ferroelectric Pca2_1 Hf$_{0.5}$Zr$_{0.5}$O$_2$(001) film sandwiched between W(110) electrodes under short-circuit conditions, 8 cation planes thick, ordered alloy, bcc W strained to fit the film, abrupt single-domain model, polarization counted from cubic fluorite, with 1/6 O added for each outermost cation at its top interface, polarized away from the top interface, planes counted from the interface that the polarization points away from
functional: r2SCAN+rVV10
remark: not checked against measurements
layer-resolved out-of-plane cation–anion polar shift (cation layer 2): 0.30 Å
layer-resolved out-of-plane cation–anion polar shift (cation layer 3): 0.31 Å
layer-resolved out-of-plane cation–anion polar shift (cation layer 4): 0.31 Å
layer-resolved out-of-plane cation–anion polar shift (cation layer 5): 0.31 Å
layer-resolved out-of-plane cation–anion polar shift (cation layer 6): 0.32 Å
layer-resolved out-of-plane cation–anion polar shift (cation layer 7): 0.32 Å

short-circuited metal-ferroelectric-metal capacitor with (001)-oriented Pca21 Hf$_{0.5}$Zr$_{0.5}$O$_2$ and CoAl(110) electrodes, 8 cation planes thick, ordered alloy, CsCl-type CoAl strained to fit the film, abrupt single-domain model, polarization counted from cubic fluorite, planes counted from the interface that the polarization points away from
functional: r2SCAN+rVV10
remark: not checked against measurements; the electrode is strained by up to 6.9%
layer-resolved out-of-plane cation–anion polar shift (cation layer 2): 0.33 Å
layer-resolved out-of-plane cation–anion polar shift (cation layer 3): 0.34 Å
layer-resolved out-of-plane cation–anion polar shift (cation layer 4): 0.34 Å
layer-resolved out-of-plane cation–anion polar shift (cation layer 5): 0.35 Å
layer-resolved out-of-plane cation–anion polar shift (cation layer 6): 0.35 Å
layer-resolved out-of-plane cation–anion polar shift (cation layer 7): 0.37 Å

ferroelectric Pca2_1 Hf$_{0.5}$Zr$_{0.5}$O$_2$(001) film sandwiched between Ti-terminated TiN(111) electrodes under short-circuit conditions, 8 cation planes thick, ordered alloy, rock-salt TiN strained to fit the film, abrupt single-domain model, polarization counted from cubic fluorite, polarized from bottom to top, with one O vacancy between cation planes 4 and 5 from the bottom, on a site that is threefold in the bulk, one per 79 Å², neutral cell, planes counted from the interface that the polarization points away from
functional: r2SCAN+rVV10
remark: not checked against measurements; the film became distorted at an interface
layer-resolved out-of-plane cation–anion polar shift (cation layer 2): 0.25 Å
layer-resolved out-of-plane cation–anion polar shift (cation layer 3): 0.26 Å
layer-resolved out-of-plane cation–anion polar shift (cation layer 4): 0.26 Å
layer-resolved out-of-plane cation–anion polar shift (cation layer 5): 0.26 Å
layer-resolved out-of-plane cation–anion polar shift (cation layer 6): 0.26 Å
layer-resolved out-of-plane cation–anion polar shift (cation layer 7): 0.18 Å

ferroelectric Pca2_1 Hf$_{0.5}$Zr$_{0.5}$O$_2$(001) film sandwiched between Mo(110) electrodes under short-circuit conditions, 8 cation planes thick, ordered alloy, bcc Mo strained to fit the film, abrupt single-domain model, polarization counted from cubic fluorite, with Ti in place of all the outermost cations at its top interface, polarized toward the top interface, planes counted from the interface that the polarization points away from
functional: r2SCAN+rVV10
remark: not checked against measurements
layer-resolved out-of-plane cation–anion polar shift (cation layer 2): 0.29 Å
layer-resolved out-of-plane cation–anion polar shift (cation layer 3): 0.31 Å
layer-resolved out-of-plane cation–anion polar shift (cation layer 4): 0.31 Å
layer-resolved out-of-plane cation–anion polar shift (cation layer 5): 0.32 Å
layer-resolved out-of-plane cation–anion polar shift (cation layer 6): 0.32 Å
layer-resolved out-of-plane cation–anion polar shift (cation layer 7): 0.33 Å

(001) slab of HfO$_2$ in the polar orthorhombic Pca2_1 phase between the NiO$_2$ faces of shorted LaNiO$_3$(001) electrodes, 8 cation planes thick, cubic perovskite LaNiO3 strained to fit the film, abrupt single-domain model, polarization counted from cubic fluorite, planes counted from the interface that the polarization points away from
functional: r2SCAN+rVV10
remark: not checked against measurements; the electrode is strained by up to 6.6%; an electrode reconstructed
layer-resolved out-of-plane cation–anion polar shift (cation layer 2): 0.24 Å
layer-resolved out-of-plane cation–anion polar shift (cation layer 3): 0.28 Å
layer-resolved out-of-plane cation–anion polar shift (cation layer 4): 0.28 Å
layer-resolved out-of-plane cation–anion polar shift (cation layer 5): 0.28 Å
layer-resolved out-of-plane cation–anion polar shift (cation layer 6): 0.29 Å
layer-resolved out-of-plane cation–anion polar shift (cation layer 7): 0.31 Å

short-circuited metal-ferroelectric-metal capacitor with (001)-oriented Pca21 Hf$_{0.5}$Zr$_{0.5}$O$_2$ and RuAl(110) electrodes, 8 cation planes thick, ordered alloy, CsCl-type RuAl strained to fit the film, abrupt single-domain model, polarization counted from cubic fluorite, planes counted from the interface that the polarization points away from
functional: r2SCAN+rVV10
remark: not checked against measurements
layer-resolved out-of-plane cation–anion polar shift (cation layer 2): 0.28 Å
layer-resolved out-of-plane cation–anion polar shift (cation layer 3): 0.29 Å
layer-resolved out-of-plane cation–anion polar shift (cation layer 4): 0.29 Å
layer-resolved out-of-plane cation–anion polar shift (cation layer 5): 0.29 Å
layer-resolved out-of-plane cation–anion polar shift (cation layer 6): 0.29 Å
layer-resolved out-of-plane cation–anion polar shift (cation layer 7): 0.30 Å

a shorted capacitor of polar (Pca21) HfO2 (001) between Ir(111) electrodes, 8 cation planes thick, fcc Ir strained to fit the film, abrupt single-domain model, polarization counted from cubic fluorite, planes counted from the interface that the polarization points away from
functional: r2SCAN+rVV10
remark: not checked against measurements; the electrode is strained by up to 6.4%
layer-resolved out-of-plane cation–anion polar shift (cation layer 2): 0.29 Å
layer-resolved out-of-plane cation–anion polar shift (cation layer 3): 0.30 Å
layer-resolved out-of-plane cation–anion polar shift (cation layer 4): 0.30 Å
layer-resolved out-of-plane cation–anion polar shift (cation layer 5): 0.30 Å
layer-resolved out-of-plane cation–anion polar shift (cation layer 6): 0.31 Å
layer-resolved out-of-plane cation–anion polar shift (cation layer 7): 0.31 Å

ferroelectric Pca2_1 ZrO$_2$(001) film sandwiched between O-terminated IrO$_2$(100) electrodes under short-circuit conditions, 8 cation planes thick, rutile IrO2 strained to fit the film, single domain, polarization counted from cubic fluorite, polarity named as it started, planes counted from the interface that the polarization points away from
functional: r2SCAN+rVV10
remark: not checked against measurements; the film didn't stay uniform, so its phase and any polarization are only the starting ones; an electrode reconstructed; an interface reacted
layer-resolved out-of-plane cation–anion polar shift (cation layer 2): 0.00 Å
layer-resolved out-of-plane cation–anion polar shift (cation layer 3): 0.02 Å
layer-resolved out-of-plane cation–anion polar shift (cation layer 4): 0.02 Å
layer-resolved out-of-plane cation–anion polar shift (cation layer 5): 0.02 Å
layer-resolved out-of-plane cation–anion polar shift (cation layer 6): 0.02 Å
layer-resolved out-of-plane cation–anion polar shift (cation layer 7): 0.06 Å

shorted capacitor of polar (Pca21) Hf0.5Zr0.5O2 (001) on W(110) and under Mo(110), 8 cation planes thick, ordered alloy, bcc W and bcc Mo strained to fit the film, abrupt single-domain model, polarization counted from cubic fluorite, polarized toward the top interface, planes counted from the interface that the polarization points away from
functional: r2SCAN+rVV10
remark: not checked against measurements
layer-resolved out-of-plane cation–anion polar shift (cation layer 2): 0.27 Å
layer-resolved out-of-plane cation–anion polar shift (cation layer 3): 0.29 Å
layer-resolved out-of-plane cation–anion polar shift (cation layer 4): 0.29 Å
layer-resolved out-of-plane cation–anion polar shift (cation layer 5): 0.29 Å
layer-resolved out-of-plane cation–anion polar shift (cation layer 6): 0.29 Å
layer-resolved out-of-plane cation–anion polar shift (cation layer 7): 0.29 Å

ferroelectric Pca2_1 Hf$_{0.5}$Zr$_{0.5}$O$_2$(001) film sandwiched between O-terminated IrO$_2$(100) electrodes under short-circuit conditions, 8 cation planes thick, ordered alloy, rutile IrO2 strained to fit the film, abrupt single-domain model, polarization counted from cubic fluorite, planes counted from the interface that the polarization points away from
functional: r2SCAN+rVV10
remark: not checked against measurements; the film became distorted at an interface
layer-resolved out-of-plane cation–anion polar shift (cation layer 2): 0.09 Å
layer-resolved out-of-plane cation–anion polar shift (cation layer 3): 0.18 Å
layer-resolved out-of-plane cation–anion polar shift (cation layer 4): 0.18 Å
layer-resolved out-of-plane cation–anion polar shift (cation layer 5): 0.18 Å
layer-resolved out-of-plane cation–anion polar shift (cation layer 6): 0.18 Å
layer-resolved out-of-plane cation–anion polar shift (cation layer 7): 0.17 Å

ferroelectric Pca2_1 ZrO$_2$(001) film sandwiched between Re(0001) electrodes under short-circuit conditions, 8 cation planes thick, hcp Re strained to fit the film, abrupt single-domain model, polarization counted from cubic fluorite, planes counted from the interface that the polarization points away from
functional: r2SCAN+rVV10
remark: not checked against measurements; the electrode is strained by up to 6.0%
layer-resolved out-of-plane cation–anion polar shift (cation layer 2): 0.30 Å
layer-resolved out-of-plane cation–anion polar shift (cation layer 3): 0.32 Å
layer-resolved out-of-plane cation–anion polar shift (cation layer 4): 0.33 Å
layer-resolved out-of-plane cation–anion polar shift (cation layer 5): 0.33 Å
layer-resolved out-of-plane cation–anion polar shift (cation layer 6): 0.34 Å
layer-resolved out-of-plane cation–anion polar shift (cation layer 7): 0.34 Å

ferroelectric Pca2_1 Hf$_{0.5}$Zr$_{0.5}$O$_2$(001) film sandwiched between Nb(110) electrodes under short-circuit conditions, 8 cation planes thick, ordered alloy, bcc Nb strained to fit the film, abrupt single-domain model, polarization counted from cubic fluorite, planes counted from the interface that the polarization points away from
functional: r2SCAN+rVV10
remark: not checked against measurements
layer-resolved out-of-plane cation–anion polar shift (cation layer 2): 0.27 Å
layer-resolved out-of-plane cation–anion polar shift (cation layer 3): 0.28 Å
layer-resolved out-of-plane cation–anion polar shift (cation layer 4): 0.29 Å
layer-resolved out-of-plane cation–anion polar shift (cation layer 5): 0.29 Å
layer-resolved out-of-plane cation–anion polar shift (cation layer 6): 0.29 Å
layer-resolved out-of-plane cation–anion polar shift (cation layer 7): 0.30 Å

ferroelectric Pca2_1 Hf$_{0.5}$Zr$_{0.5}$O$_2$(001) film sandwiched between Hf(0001) electrodes under short-circuit conditions, 8 cation planes thick, ordered alloy, hcp Hf strained to fit the film, abrupt single-domain model, polarization counted from cubic fluorite, planes counted from the interface that the polarization points away from
functional: r2SCAN+rVV10
remark: not checked against measurements; the electrode is strained by up to 5.1%
layer-resolved out-of-plane cation–anion polar shift (cation layer 2): 0.30 Å
layer-resolved out-of-plane cation–anion polar shift (cation layer 3): 0.31 Å
layer-resolved out-of-plane cation–anion polar shift (cation layer 4): 0.31 Å
layer-resolved out-of-plane cation–anion polar shift (cation layer 5): 0.32 Å
layer-resolved out-of-plane cation–anion polar shift (cation layer 6): 0.32 Å
layer-resolved out-of-plane cation–anion polar shift (cation layer 7): 0.32 Å

shorted Hf$_{0.5}$Zr$_{0.5}$O$_2$-based FeCAP (Pca21 phase, (001) orientation) with MoSi$_2$(001) electrodes terminated by silicon, 8 cation planes thick, ordered alloy, tetragonal MoSi2 strained to fit the film, abrupt single-domain model, polarization counted from cubic fluorite, polarized from bottom to top, with one O moved from the film's outermost layer into the electrode at the top interface, one per 53 Å², neutral cell, planes counted from the interface that the polarization points away from
functional: r2SCAN+rVV10
remark: not checked against measurements
layer-resolved out-of-plane cation–anion polar shift (cation layer 2): 0.29 Å
layer-resolved out-of-plane cation–anion polar shift (cation layer 3): 0.30 Å
layer-resolved out-of-plane cation–anion polar shift (cation layer 4): 0.31 Å
layer-resolved out-of-plane cation–anion polar shift (cation layer 5): 0.31 Å
layer-resolved out-of-plane cation–anion polar shift (cation layer 6): 0.32 Å
layer-resolved out-of-plane cation–anion polar shift (cation layer 7): 0.32 Å

a shorted capacitor of polar (Pca21) Hf0.5Zr0.5O2 (001) between Ta-ended TaN(111) electrodes, 6 cation planes thick, ordered alloy, rock-salt TaN strained to fit the film, abrupt single-domain model, polarization counted from cubic fluorite, planes counted from the interface that the polarization points away from
functional: r2SCAN+rVV10
remark: not checked against measurements; an electrode reconstructed
layer-resolved out-of-plane cation–anion polar shift (cation layer 2): 0.32 Å
layer-resolved out-of-plane cation–anion polar shift (cation layer 3): 0.33 Å
layer-resolved out-of-plane cation–anion polar shift (cation layer 4): 0.34 Å
layer-resolved out-of-plane cation–anion polar shift (cation layer 5): 0.33 Å

shorted HfO$_2$-based FeCAP (Pca21 phase, (001) orientation) with CoSi$_2$(001) electrodes terminated by silicon, 8 cation planes thick, fluorite-type CoSi2 strained to fit the film, abrupt single-domain model, polarization counted from cubic fluorite, planes counted from the interface that the polarization points away from
functional: r2SCAN+rVV10
remark: not checked against measurements; the electrode is strained by up to 5.6%
layer-resolved out-of-plane cation–anion polar shift (cation layer 2): 0.28 Å
layer-resolved out-of-plane cation–anion polar shift (cation layer 3): 0.29 Å
layer-resolved out-of-plane cation–anion polar shift (cation layer 4): 0.29 Å
layer-resolved out-of-plane cation–anion polar shift (cation layer 5): 0.29 Å
layer-resolved out-of-plane cation–anion polar shift (cation layer 6): 0.29 Å
layer-resolved out-of-plane cation–anion polar shift (cation layer 7): 0.28 Å

ferroelectric Pca2_1 HfO$_2$(001) film sandwiched between W(110) electrodes under short-circuit conditions, 8 cation planes thick, bcc W strained to fit the film, abrupt single-domain model, polarization counted from cubic fluorite, planes counted from the interface that the polarization points away from
functional: r2SCAN+rVV10
remark: not checked against measurements
layer-resolved out-of-plane cation–anion polar shift (cation layer 2): 0.29 Å
layer-resolved out-of-plane cation–anion polar shift (cation layer 3): 0.30 Å
layer-resolved out-of-plane cation–anion polar shift (cation layer 4): 0.30 Å
layer-resolved out-of-plane cation–anion polar shift (cation layer 5): 0.31 Å
layer-resolved out-of-plane cation–anion polar shift (cation layer 6): 0.31 Å
layer-resolved out-of-plane cation–anion polar shift (cation layer 7): 0.31 Å

ferroelectric Pca2_1 Hf$_{0.5}$Zr$_{0.5}$O$_2$(111) film sandwiched between Ru(0001) electrodes under short-circuit conditions, 6 cation planes thick, ordered alloy, hcp Ru strained to fit the film, abrupt single-domain model, polarization counted from cubic fluorite, with 1/2 O removed for each outermost cation at its top interface, polarized away from the top interface, planes counted from the interface that the polarization points away from
functional: r2SCAN+rVV10
remark: not checked against measurements
layer-resolved out-of-plane cation–anion polar shift (cation layer 2): 0.19 Å
layer-resolved out-of-plane cation–anion polar shift (cation layer 3): 0.19 Å
layer-resolved out-of-plane cation–anion polar shift (cation layer 4): 0.19 Å
layer-resolved out-of-plane cation–anion polar shift (cation layer 5): 0.19 Å
layer-resolved out-of-plane cation–anion polar shift (cation layer 6): 0.24 Å

ferroelectric Pca2_1 Hf$_{0.5}$Zr$_{0.5}$O$_2$(001) film sandwiched between Zr(0001) electrodes under short-circuit conditions, 8 cation planes thick, ordered alloy, hcp Zr strained to fit the film, abrupt single-domain model, polarization counted from cubic fluorite, planes counted from the interface that the polarization points away from
functional: r2SCAN+rVV10
remark: not checked against measurements; the electrode is strained by up to 6.6%; an electrode reconstructed
layer-resolved out-of-plane cation–anion polar shift (cation layer 2): 0.32 Å
layer-resolved out-of-plane cation–anion polar shift (cation layer 3): 0.32 Å
layer-resolved out-of-plane cation–anion polar shift (cation layer 4): 0.32 Å
layer-resolved out-of-plane cation–anion polar shift (cation layer 5): 0.32 Å
layer-resolved out-of-plane cation–anion polar shift (cation layer 6): 0.32 Å
layer-resolved out-of-plane cation–anion polar shift (cation layer 7): 0.33 Å

a shorted capacitor of polar (Pca21) HfO2 (001) between Re(0001) electrodes, 8 cation planes thick, hcp Re strained to fit the film, abrupt single-domain model, polarization counted from cubic fluorite, planes counted from the interface that the polarization points away from
functional: r2SCAN+rVV10
remark: not checked against measurements; the electrode is strained by up to 5.3%
layer-resolved out-of-plane cation–anion polar shift (cation layer 2): 0.33 Å
layer-resolved out-of-plane cation–anion polar shift (cation layer 3): 0.33 Å
layer-resolved out-of-plane cation–anion polar shift (cation layer 4): 0.34 Å
layer-resolved out-of-plane cation–anion polar shift (cation layer 5): 0.34 Å
layer-resolved out-of-plane cation–anion polar shift (cation layer 6): 0.35 Å
layer-resolved out-of-plane cation–anion polar shift (cation layer 7): 0.35 Å

short-circuited Al(111)/wurtzite Al$_{0.67}$Sc$_{0.33}$N(0001)/Al(111) capacitor, 8 cation planes thick, ordered alloy with zigzag chains of the rarer cation, fcc Al strained to fit the film, abrupt single-domain model, with 1/3 N removed and 1/3 O added for each outermost cation at its top interface, polarized away from the top interface, planes counted from the interface that the polarization points away from
functional: r2SCAN+rVV10
remark: not checked against measurements
layer-resolved out-of-plane cation–anion polar shift (cation layer 2): 0.51 Å
layer-resolved out-of-plane cation–anion polar shift (cation layer 3): 0.51 Å
layer-resolved out-of-plane cation–anion polar shift (cation layer 4): 0.51 Å
layer-resolved out-of-plane cation–anion polar shift (cation layer 5): 0.51 Å
layer-resolved out-of-plane cation–anion polar shift (cation layer 6): 0.51 Å
layer-resolved out-of-plane cation–anion polar shift (cation layer 7): 0.50 Å

ferroelectric Pca2_1 Hf$_{0.5}$Zr$_{0.5}$O$_2$(001) film sandwiched between Pt(110) electrodes under short-circuit conditions, 8 cation planes thick, ordered alloy, fcc Pt strained to fit the film, abrupt single-domain model, polarization counted from cubic fluorite, polarized from bottom to top, with one O moved from the film's outermost layer into the electrode at the bottom interface, one per 79 Å², neutral cell, planes counted from the interface that the polarization points away from
functional: r2SCAN+rVV10
remark: not checked against measurements; the electrode is strained by up to 5.7%; an electrode reconstructed; the defect is spread over several sites
layer-resolved out-of-plane cation–anion polar shift (cation layer 2): 0.31 Å
layer-resolved out-of-plane cation–anion polar shift (cation layer 3): 0.32 Å
layer-resolved out-of-plane cation–anion polar shift (cation layer 4): 0.33 Å
layer-resolved out-of-plane cation–anion polar shift (cation layer 5): 0.33 Å
layer-resolved out-of-plane cation–anion polar shift (cation layer 6): 0.34 Å
layer-resolved out-of-plane cation–anion polar shift (cation layer 7): 0.36 Å

a shorted capacitor of polar (Pca21) Hf0.5Zr0.5O2 (001) between Co-ended CoSi2(001) electrodes, 8 cation planes thick, ordered alloy, fluorite-type CoSi2 strained to fit the film, abrupt single-domain model, polarization counted from cubic fluorite, polarized from bottom to top, with one O moved from the film's outermost layer into the electrode at the bottom interface, one per 53 Å², neutral cell, planes counted from the interface that the polarization points away from
functional: r2SCAN+rVV10
remark: not checked against measurements; the electrode is strained by up to 5.1%
layer-resolved out-of-plane cation–anion polar shift (cation layer 2): 0.41 Å
layer-resolved out-of-plane cation–anion polar shift (cation layer 3): 0.38 Å
layer-resolved out-of-plane cation–anion polar shift (cation layer 4): 0.38 Å
layer-resolved out-of-plane cation–anion polar shift (cation layer 5): 0.38 Å
layer-resolved out-of-plane cation–anion polar shift (cation layer 6): 0.39 Å
layer-resolved out-of-plane cation–anion polar shift (cation layer 7): 0.41 Å

a shorted capacitor of polar (Pca21) ZrO2 (001) between Rh(111) electrodes, 8 cation planes thick, fcc Rh strained to fit the film, abrupt single-domain model, polarization counted from cubic fluorite, planes counted from the interface that the polarization points away from
functional: r2SCAN+rVV10
remark: not checked against measurements
layer-resolved out-of-plane cation–anion polar shift (cation layer 2): 0.32 Å
layer-resolved out-of-plane cation–anion polar shift (cation layer 3): 0.32 Å
layer-resolved out-of-plane cation–anion polar shift (cation layer 4): 0.32 Å
layer-resolved out-of-plane cation–anion polar shift (cation layer 5): 0.33 Å
layer-resolved out-of-plane cation–anion polar shift (cation layer 6): 0.34 Å
layer-resolved out-of-plane cation–anion polar shift (cation layer 7): 0.36 Å

a shorted capacitor of polar (Pca21) ZrO2 (001) between Ti(0001) electrodes, 8 cation planes thick, hcp Ti strained to fit the film, abrupt single-domain model, polarization counted from cubic fluorite, planes counted from the interface that the polarization points away from
functional: r2SCAN+rVV10
remark: not checked against measurements; the film became distorted at an interface
layer-resolved out-of-plane cation–anion polar shift (cation layer 2): 0.26 Å
layer-resolved out-of-plane cation–anion polar shift (cation layer 3): 0.27 Å
layer-resolved out-of-plane cation–anion polar shift (cation layer 4): 0.27 Å
layer-resolved out-of-plane cation–anion polar shift (cation layer 5): 0.27 Å
layer-resolved out-of-plane cation–anion polar shift (cation layer 6): 0.27 Å
layer-resolved out-of-plane cation–anion polar shift (cation layer 7): 0.18 Å